First-principles data

DFT-LDA run on (0001)-oriented RhPd₂ surface (space group P3̄m1), 20.2 Å film (remark: doubtful: it includes the strain energy of another functional's geometry) finished: specific surface energy = 1.92 J/m²